DFT results

Within DFT (r2SCAN), SrAu2In5 in Immm is found to have a width of hyperbolic range of 0.00 eV and a mean interband ε2 from 800 to 2500 nm of 52.
Within r2SCAN+rVV10, Bi₃Y₄Te in I4/mmm, No. 139 is found to have a width of hyperbolic range of 0.00 eV and a mean interband ε2 from 800 to 2500 nm of 3.8.
Within DFT (r2SCAN), Y4RuIr3 in I4/mmm is found to have a width of hyperbolic range of 0.00 eV and a mean interband ε2 from 800 to 2500 nm of 44.
AlAgSbS₄ in Imma, No. 74 was studied in DFT (r2SCAN), where its width of hyperbolic range equals 0.04 eV and its mean interband ε2 from 800 to 2500 nm equals 1.3.
Within DFT (r2SCAN), Al₃Ag₈La₃ in C2/m, No. 12 is found to have a width of hyperbolic range of 0.00 eV and a mean interband ε2 from 800 to 2500 nm of 41.
Within DFT (r2SCAN), Ga₄Pt₃RuY₂ in P4̄m2, No. 115 is found to have a width of hyperbolic range of 0.00 eV and a mean interband ε2 from 800 to 2500 nm of 33.
Within DFT (r2SCAN), Ga₃ZnAg₄Ba₂ in P4̄m2, No. 115 is found to have a width of hyperbolic range of 0.00 eV and a mean interband ε2 from 800 to 2500 nm of 37.
CaPd2Au in P4/mmm was studied in DFT (r2SCAN), where its width of hyperbolic range equals 0.00 eV and its mean interband ε2 from 800 to 2500 nm equals 9.0.
AuAg₂Mg₃Y₃ in P6̄2m, No. 189 was studied in DFT (r2SCAN), where its width of hyperbolic range equals 0.00 eV and its mean interband ε2 from 800 to 2500 nm equals 36.
Zn₄Au₂Y in Cmmm, No. 65 was studied in DFT (r2SCAN), where its width of hyperbolic range equals 0.00 eV and its mean interband ε2 from 800 to 2500 nm equals 36.
Within DFT (r2SCAN), Al₂AuLa₂ in C2/m, No. 12 is found to have a width of hyperbolic range of 0.00 eV and a mean interband ε2 from 800 to 2500 nm of 37.
InPd₇P₂Te₂ in I4/mmm, No. 139 was studied in DFT (r2SCAN), where its width of hyperbolic range equals 0.30 eV and its mean interband ε2 from 800 to 2500 nm equals 40.
Within DFT (r2SCAN), InPt₃Sc₂ in P3̄m1, No. 164 is found to have a width of hyperbolic range of 0.00 eV and a mean interband ε2 from 800 to 2500 nm of 45.
Al₃Au₄Mg in I4/mmm, No. 139 was studied in DFT (r2SCAN), where its width of hyperbolic range equals 0.00 eV and its mean interband ε2 from 800 to 2500 nm equals 48.
In7Sn3Bi2 in P2/m was studied in DFT (r2SCAN), where its width of hyperbolic range equals 0.00 eV and its mean interband ε2 from 800 to 2500 nm equals 77.
Within DFT (r2SCAN), Sn₄InRh₃Ba₂ in P4̄m2, No. 115 is found to have a width of hyperbolic range of 0.00 eV and a mean interband ε2 from 800 to 2500 nm of 31.
Ta3V2Ru in P4/mmm was studied in DFT (r2SCAN), where its width of hyperbolic range equals 0.00 eV and its mean interband ε2 from 800 to 2500 nm equals 37.
Ni₅Sr₂Ge₄ in C2/m, No. 12 was studied in DFT (r2SCAN), where its width of hyperbolic range equals 0.00 eV and its mean interband ε2 from 800 to 2500 nm equals 27.
Within DFT (r2SCAN), Sr2PdAu4Ge3 in P-4m2 is found to have a width of hyperbolic range of 0.00 eV and a mean interband ε2 from 800 to 2500 nm of 26.
CuPd₄Sr₂As₃ in P4̄m2, No. 115 was studied in DFT (r2SCAN), where its width of hyperbolic range equals 0.00 eV and its mean interband ε2 from 800 to 2500 nm equals 22.
Within DFT (r2SCAN), Ca2YPt2 in P4/mbm is found to have a width of hyperbolic range of 0.00 eV and a mean interband ε2 from 800 to 2500 nm of 28.
Within DFT (r2SCAN), AgPdCaGe₂ in I4̄m2, No. 119 is found to have a width of hyperbolic range of 0.00 eV and a mean interband ε2 from 800 to 2500 nm of 19.
Zr₃Hf₂N₄ in P3̄m1, No. 164 was studied in DFT (r2SCAN), where its width of hyperbolic range equals 0.00 eV and its mean interband ε2 from 800 to 2500 nm equals 46.
Pd₂YLiP₂ in P3̄m1, No. 164 was studied in DFT (r2SCAN), where its width of hyperbolic range equals 0.00 eV and its mean interband ε2 from 800 to 2500 nm equals 16.